First-principles data

When an O atom (bonded to 2 Ga and 1 Zn; 3.12 Å from the defect) at an O vacancy (charge 0; the missing O was bonded to 2 In, 1 Ga and 1 Zn; nearest metals Zn at 1.8 Å, In at 1.9 Å, In at 2.7 Å, Ga at 3.3 Å and Ga at 3.5 Å) in a-InGaZnO4 cooled at a rate of 270 × 10¹² K/s is calculated with DFT-r2SCAN (remark: such values missed their lab check; a learned potential made the glass; includes a lasting rearrangement of the glass), the quadrupole coupling C_Q of ¹⁷O is 5.28 MHz and the field-gradient asymmetry η is 0.64.